Calculated properties

scalar-relativistic ωB97M-V predicts that the chlorine–bismuth neutral-atom pair in isolation (energies in the center-of-mass system, collision at zero impact parameter, lowest state found) (remark: not checked against measurements; lacks spin-orbit coupling, which matters here) has an apsis of the collision at 1 eV of 1.898 Å, an apsis of the collision at 3 eV of 1.823 Å, an apsis of the collision at 10 eV of 1.660 Å, an apsis of the collision at 30 eV of 1.439 Å and an apsis of the collision at 100 eV of 1.144 Å.
scalar-relativistic PBE0 gives an isolated pair of neutral Ti and Te atoms (lowest electronic state found, head-on collision, by centre-of-mass energy) (remark: not checked against measurements) an apsis of the collision at 1000 eV of 0.610 Å and an apsis of the collision at 3000 eV of 0.4252 Å.
scalar-relativistic LDA predicts that the oxygen–magnesium neutral-atom pair in isolation (energies in the center-of-mass system, collision at zero impact parameter, lowest state found) (remark: not checked against measurements) has an apsis of the collision at 1000 eV of 0.3021 Å and an apsis of the collision at 3000 eV of 0.1721 Å.
scalar-relativistic ωB97M-V predicts that an isolated pair of neutral Te and Xe atoms (lowest electronic state found, head-on collision, by centre-of-mass energy) (remark: not checked against measurements) has an apsis of the collision at 1 eV of 2.603 Å, an apsis of the collision at 3 eV of 2.267 Å, an apsis of the collision at 10 eV of 1.957 Å, an apsis of the collision at 30 eV of 1.662 Å, an apsis of the collision at 100 eV of 1.320 Å and an apsis of the collision at 300 eV of 1.028 Å.
scalar-relativistic r2SCAN predicts that the xenon–cesium neutral-atom pair in isolation (energies in the center-of-mass system, collision at zero impact parameter, lowest state found) (remark: not checked against measurements) has an apsis of the collision at 1000 eV of 0.756 Å and an apsis of the collision at 3000 eV of 0.540 Å.
scalar-relativistic CCSD(T) predicts that the molybdenum–lanthanum neutral-atom pair in isolation (energies in the center-of-mass system, collision at zero impact parameter, lowest state found) (remark: not checked against measurements) has an apsis of the collision at 3000 eV of 0.514 Å.
scalar-relativistic r2SCAN gives the silicon–copper neutral-atom pair in isolation (energies in the center-of-mass system, collision at zero impact parameter, lowest state found) (remark: not checked against measurements) an apsis of the collision at 1000 eV of 0.4612 Å and an apsis of the collision at 3000 eV of 0.3077 Å.
scalar-relativistic LDA gives the zinc–indium neutral-atom pair in isolation (energies in the center-of-mass system, collision at zero impact parameter, lowest state found) (remark: not checked against measurements) an apsis of the collision at 1 eV of 2.038 Å, an apsis of the collision at 3 eV of 1.870 Å, an apsis of the collision at 10 eV of 1.623 Å, an apsis of the collision at 30 eV of 1.375 Å, an apsis of the collision at 100 eV of 1.108 Å and an apsis of the collision at 300 eV of 0.870 Å.
scalar-relativistic r2SCAN predicts that the fluorine–lead neutral-atom pair in isolation (energies in the center-of-mass system, collision at zero impact parameter, lowest state found) (remark: not checked against measurements) has an apsis of the collision at 300 eV of 0.745 Å, an apsis of the collision at 1000 eV of 0.524 Å and an apsis of the collision at 3000 eV of 0.3551 Å.
scalar-relativistic r2SCAN gives the tungsten–lead neutral-atom pair in isolation (energies in the center-of-mass system, collision at zero impact parameter, lowest state found) (remark: not checked against measurements) an apsis of the collision at 300 eV of 1.034 Å, an apsis of the collision at 1000 eV of 0.786 Å and an apsis of the collision at 3000 eV of 0.592 Å.
scalar-relativistic PBE0 predicts that the krypton–iodine neutral-atom pair in isolation (energies in the center-of-mass system, collision at zero impact parameter, lowest state found) (remark: not checked against measurements) has an apsis of the collision at 1 eV of 2.570 Å, an apsis of the collision at 3 eV of 2.274 Å, an apsis of the collision at 10 eV of 1.922 Å, an apsis of the collision at 30 eV of 1.587 Å, an apsis of the collision at 100 eV of 1.244 Å and an apsis of the collision at 300 eV of 0.951 Å.
scalar-relativistic MP2 gives the krypton–bismuth neutral-atom pair in isolation (energies in the center-of-mass system, collision at zero impact parameter, lowest state found) (remark: not checked against measurements) an apsis of the collision at 300 eV of 0.985 Å, an apsis of the collision at 1000 eV of 0.728 Å and an apsis of the collision at 3000 eV of 0.527 Å.
scalar-relativistic MP2 gives the rhodium–hafnium neutral-atom pair in isolation (energies in the center-of-mass system, collision at zero impact parameter, lowest state found) (remark: not checked against measurements; lacks spin-orbit coupling, which matters here; less sure, as one determinant describes the pair poorly) an apsis of the collision at 100 eV of 1.140 Å.
scalar-relativistic LDA predicts that the helium–lithium neutral-atom pair in isolation (energies in the center-of-mass system, collision at zero impact parameter, lowest state found) (remark: not checked against measurements) has an apsis of the collision at 1000 eV of 0.0642 Å.
scalar-relativistic LDA predicts that an isolated pair of neutral Kr and Ta atoms (lowest electronic state found, head-on collision, by centre-of-mass energy) (remark: not checked against measurements; lacks spin-orbit coupling, which matters here) has an apsis of the collision at 1 eV of 2.214 Å, an apsis of the collision at 3 eV of 2.007 Å, an apsis of the collision at 10 eV of 1.742 Å, an apsis of the collision at 30 eV of 1.475 Å and an apsis of the collision at 100 eV of 1.179 Å.
scalar-relativistic r2SCAN gives the nitrogen–thallium neutral-atom pair in isolation (energies in the center-of-mass system, collision at zero impact parameter, lowest state found) (remark: not checked against measurements) an apsis of the collision at 300 eV of 0.693 Å, an apsis of the collision at 1000 eV of 0.4831 Å and an apsis of the collision at 3000 eV of 0.3228 Å.
scalar-relativistic LDA predicts that the iron–osmium neutral-atom pair in isolation (energies in the center-of-mass system, collision at zero impact parameter, lowest state found) (remark: not checked against measurements; lacks spin-orbit coupling, which matters here) has an apsis of the collision at 1 eV of 1.539 Å, an apsis of the collision at 3 eV of 1.493 Å, an apsis of the collision at 10 eV of 1.391 Å, an apsis of the collision at 30 eV of 1.245 Å and an apsis of the collision at 100 eV of 1.045 Å.
scalar-relativistic LDA predicts that the strontium–tellurium neutral-atom pair in isolation (energies in the center-of-mass system, collision at zero impact parameter, lowest state found) (remark: not checked against measurements) has an apsis of the collision at 1000 eV of 0.698 Å and an apsis of the collision at 3000 eV of 0.4908 Å.
scalar-relativistic CCSD(T) predicts that an isolated pair of neutral C and Ir atoms (lowest electronic state found, head-on collision, by centre-of-mass energy) (remark: not checked against measurements) has an apsis of the collision at 300 eV of 0.647 Å, an apsis of the collision at 1000 eV of 0.445 Å and an apsis of the collision at 3000 eV of 0.2967 Å.
scalar-relativistic ωB97M-V predicts that an isolated pair of neutral Ge and Br atoms (lowest electronic state found, head-on collision, by centre-of-mass energy) (remark: not checked against measurements) has an apsis of the collision at 1000 eV of 0.603 Å and an apsis of the collision at 3000 eV of 0.4189 Å.
scalar-relativistic r2SCAN predicts that an isolated pair of neutral C and Tc atoms (lowest electronic state found, head-on collision, by centre-of-mass energy) (remark: not checked against measurements; r2SCAN's free Tc atom has a configuration that isn't the lowest in CCSD(T)) has an apsis of the collision at 1 eV of 1.252 Å, an apsis of the collision at 3 eV of 1.216 Å, an apsis of the collision at 10 eV of 1.126 Å, an apsis of the collision at 30 eV of 0.990 Å, an apsis of the collision at 100 eV of 0.801 Å and an apsis of the collision at 300 eV of 0.605 Å.
scalar-relativistic MP2 gives the chromium–ruthenium neutral-atom pair in isolation (energies in the center-of-mass system, collision at zero impact parameter, lowest state found) (remark: not checked against measurements) an apsis of the collision at 100 eV of 0.993 Å, an apsis of the collision at 300 eV of 0.796 Å, an apsis of the collision at 1000 eV of 0.595 Å and an apsis of the collision at 3000 eV of 0.4131 Å.
scalar-relativistic ωB97M-V gives an isolated pair of neutral Pd and Hf atoms (lowest electronic state found, head-on collision, by centre-of-mass energy) (remark: not checked against measurements) an apsis of the collision at 300 eV of 0.944 Å, an apsis of the collision at 1000 eV of 0.717 Å and an apsis of the collision at 3000 eV of 0.529 Å.
scalar-relativistic r2SCAN predicts that the chlorine–strontium neutral-atom pair in isolation (energies in the center-of-mass system, collision at zero impact parameter, lowest state found) (remark: not checked against measurements) has an apsis of the collision at 1 eV of 1.863 Å, an apsis of the collision at 3 eV of 1.790 Å, an apsis of the collision at 10 eV of 1.622 Å, an apsis of the collision at 30 eV of 1.378 Å, an apsis of the collision at 100 eV of 1.062 Å and an apsis of the collision at 300 eV of 0.793 Å.
scalar-relativistic CCSD(T) predicts that the lutetium–thallium neutral-atom pair in isolation (energies in the center-of-mass system, collision at zero impact parameter, lowest state found) (remark: not checked against measurements) has an apsis of the collision at 300 eV of 1.014 Å.
scalar-relativistic ωB97M-V predicts that the helium–gold neutral-atom pair in isolation (energies in the center-of-mass system, collision at zero impact parameter, lowest state found) (remark: not checked against measurements) has an apsis of the collision at 1000 eV of 0.3054 Å and an apsis of the collision at 3000 eV of 0.1864 Å.
scalar-relativistic ωB97M-V predicts that the rhodium–barium neutral-atom pair in isolation (energies in the center-of-mass system, collision at zero impact parameter, lowest state found) (remark: not checked against measurements) has an apsis of the collision at 1 eV of 1.816 Å, an apsis of the collision at 3 eV of 1.750 Å, an apsis of the collision at 10 eV of 1.620 Å, an apsis of the collision at 30 eV of 1.440 Å, an apsis of the collision at 100 eV of 1.203 Å and an apsis of the collision at 300 eV of 0.976 Å.
scalar-relativistic CCSD(T) gives the chlorine–iodine neutral-atom pair in isolation (energies in the center-of-mass system, collision at zero impact parameter, lowest state found) (remark: not checked against measurements) an apsis of the collision at 1 eV of 1.873 Å, an apsis of the collision at 3 eV of 1.792 Å, an apsis of the collision at 10 eV of 1.628 Å, an apsis of the collision at 30 eV of 1.415 Å, an apsis of the collision at 100 eV of 1.131 Å and an apsis of the collision at 300 eV of 0.848 Å.
scalar-relativistic CCSD(T) gives the neon–platinum neutral-atom pair in isolation (energies in the center-of-mass system, collision at zero impact parameter, lowest state found) (remark: not checked against measurements; lacks spin-orbit coupling, which matters here) an apsis of the collision at 1 eV of 1.974 Å, an apsis of the collision at 3 eV of 1.688 Å, an apsis of the collision at 10 eV of 1.438 Å, an apsis of the collision at 30 eV of 1.218 Å and an apsis of the collision at 100 eV of 0.969 Å.
scalar-relativistic r2SCAN gives an isolated pair of neutral Na and Cl atoms (lowest electronic state found, head-on collision, by centre-of-mass energy) (remark: not checked against measurements) an apsis of the collision at 1 eV of 1.647 Å, an apsis of the collision at 3 eV of 1.570 Å, an apsis of the collision at 10 eV of 1.395 Å, an apsis of the collision at 30 eV of 1.121 Å, an apsis of the collision at 100 eV of 0.811 Å and an apsis of the collision at 300 eV of 0.595 Å.
scalar-relativistic MP2 gives an isolated pair of neutral Ti and Tc atoms (lowest electronic state found, head-on collision, by centre-of-mass energy) (remark: not checked against measurements; less sure, as one determinant describes the pair poorly; far from CCSD(T), as second order isn't enough) an apsis of the collision at 1 eV of 1.416 Å, an apsis of the collision at 3 eV of 1.387 Å and an apsis of the collision at 10 eV of 1.313 Å.
scalar-relativistic Hartree-Fock predicts that an isolated pair of neutral Ca and Tc atoms (lowest electronic state found, head-on collision, by centre-of-mass energy) (remark: not checked against measurements) has an apsis of the collision at 3000 eV of 0.3934 Å.